Computed values

r²SCAN gives Rh9VTi2 [P4/mmm, #123] an interband ε2 (3 eV) of 26 and an interband ε2 (5 eV) of 6.2. r²SCAN predicts that Ga2AgCuSc4 [R-3m, #166] has an interband ε2 (3 eV) of 11 and an interband ε2 (5 eV) of 9.1.